DFT results

We ran PBE on ordered Zr₀.₅Hf₀.₅O₂ [No. 123] (on the lattice of ZrTiO4) and found that its electron effective mass is 0.80 electron masses. We ran revPBE on CaLuScTe₂Se₂ [No. 10] (remark: doubtful) and found that its electron effective mass is 0.36 electron masses. When Pb₂ZrHfO₆ [No. 160] is calculated with PBE, the electron effective mass is 0.36 electron masses. We ran PBEsol on Ba₂SnTiO₆ [No. 38] (+0.5% uniaxial strain along [001]) and found that its electron effective mass is 0.43 electron masses.